DFT results

formula; symmetry; functional; remark; alloy formation enthalpy from the R-3m parent compounds In3S4 and Ga3S4 [meV per atom]
In2GaS4; #11; LDA; doubtful: it includes the strain energy of another functional's geometry; 14.71